Calculated properties

formula  space group  case  theory  remark  result  measured
VSi2C3  P3m1  -  LDA  -  calculated bandgap energy 0.00 eV  -
LaAg4Ga2  I4/mmm  -  PBEsol  -  atomic volume 18.8 Å³/atom  -
Ti3Zn2Cd  Cmmm  -  HSE06  doubtful  atomic volume 16.7 Å³/atom  -
Ag2PbSnS2Se2  C2  -  PET-MAD-S 1.6 (machine-learned potential)  -  lowest zone-centre optic mode frequency (negative when imaginary) 32.57 cm^-1  -
AgRhCu3  P2/m  -  r²SCAN  -  atomic volume 13.3 Å³/atom  -
AlHf4N4  I4/m  -  GAM  -  N(E) within ~0.2 eV of EF 0.467 states/eV per atom  -
CdHgS2  Pmc21  -  optB88-vdW  -  formation energy per atom -0.47 eV per atom  -
Mn2Co3Al  Cmmm  +2.25% biaxial strain parallel to (100)  r²SCAN  -  unit-cell edge length a 3.946 Å; b-axis lattice constant 12.26 Å; unit-cell parameter c 2.919 Å; D_calc 7.375 g/cm^3; mean nearest-neighbour (NN) spacing 2.454 Å; shortest Al–X distance (X in the first shell) 2.454 Å  -
KNa2BiBr6  R3  -  WC  -  hole effective mass (harmonic mean over directions) 3.230 mₑ  -
CsNa4CuO2Se  P4/mmm  -  MACE-MPA-0 (machine-learned potential)  -  atomic volume 23.9 Å³/atom  -
KHI2  I4/mcm  +1.5% biaxial strain in the (001) plane  r²SCAN  -  atomic volume 35.6 Å³/atom  -
HfRuSn  F-43m  -  PBEsol  -  lowest zone-centre optic mode frequency (negative when imaginary) 145.9 cm^-1  -
Sr2MgI6  C2/m  -  r2SCAN+rVV10  -  lowest zone-centre optic mode frequency (negative when imaginary) 15.90 cm^-1  -
Cd2Pt3Si  R-3m  -  SevenNet-0 (machine-learned potential)  -  c44 10.44 GPa; Voigt-Reuss-Hill Poisson ratio ν_VRH 0.435; longitudinal wave velocity of the polycrystalline aggregate 3.672 km/s; transverse sound velocity vt of the polycrystalline aggregate 1.247 km/s; Debye temperature from elastic constants 164.1 K  -
V6PtNi  Pm-3  -  r²SCAN  doubtful  electrical resistivity at 300 K 134.4 micro-ohm cm  -
KZn2Cd2As3  R-3m  -  LDA  -  formation energy per atom -0.16 eV per atom  -
La2RuZn3  R-3m  -  HSE06  -  N(E) within ~0.2 eV of EF 0.632 states/eV per atom  -
NiAs-type BaO  P63/mmc  +2.4% uniaxial strain along [1-100], other dimensions held  WC  -  lowest zone-centre optic mode frequency (negative when imaginary) 80.46 cm^-1  -
hcp Hf  -  -  r²SCAN  -  unit-cell edge length a 3.199 Å; unit-cell parameter c 5.040 Å; D_calc 13.27 g/cm^3; mean nearest-neighbour (NN) spacing 3.124 Å; shortest Hf–X distance (X in the first shell) 3.124 Å; longest Hf bond length in the first coordination shell 3.199 Å  a = 3.2, c = 5.07 Å (hcp, 298 K), density 13.09 g/cm³ (hcp, 293 K)
L12 Pt3Ga  -  -  mBEEF  -  calculated bandgap energy 0.00 eV  -
ScIn2  P6/mmm  -  MACE-MPA-0 (machine-learned potential)  -  atomic volume 23.3 Å³/atom  -
Sr2Ta2O7  Cmcm  at 20 GPa  AM05  -  calculated direct band gap 2.716 eV  Sr2Ta2O7 (Cmcm) at ambient pressure: band gap 4.6 eV (powder)
GaAl4N5  Imm2  -  r2SCAN+D4  -  atomic volume 10.5 Å³/atom  -
VPdGeSi  Pmn21  using the HfPdGeSi cell parameters  r²SCAN  -  mean nearest-neighbour (NN) spacing 2.603 Å; average V-site bond length (10 nearest neighbors) 2.823 Å  -
Hf2ZrS5Se  Cm  -  BEEF-vdW  doubtful  electron effective mass 0.67 mₑ  -
moganite (SiO2)  C2/c  +0.5% biaxial strain parallel to (010)  PBEsol+D3  -  calculated bandgap energy 5.83 eV  unstrained SiO2 (phase not stated): band gap 9.0 eV (indirect)
LaCuSnS3  P21/m  -  HSE06  doubtful: this method may have relaxed the cell to another structure than the given one  atomic volume 24.8 Å³/atom  -
Ba2N2F  C2/c  -1% biaxial strain in the (001) plane  PBEsol  -  N(E) within ~0.2 eV of EF 0.367 states/eV per atom; E(ε) − E(0) 0.876 meV atom⁻¹; mean in-plane normal stress in the tension-positive convention -0.842 GPa  -
ScZrRhCu  F-43m  -  PET-OMAD-S (machine-learned potential)  -  lowest zone-centre optic mode frequency (negative when imaginary) 74.90 cm^-1  -
Ca3GaO  Pm-3m  +1.6% biaxial strain parallel to (001)  HSEsol  doubtful: the k-mesh, or the interpolation on it, may be too coarse  E(ε) − E(0) 4.272 meV atom⁻¹; mean in-plane normal stress in the tension-positive convention 1.860 GPa  -
CaLaNiCu  Amm2  -  HSE06  without LO-TO splitting  maximum zone-center phonon frequency (no LO-TO splitting) 179 cm^-1  -
HgCd4Se5  I-4  -  PBEsol  -  atomic volume 28.3 Å³/atom  -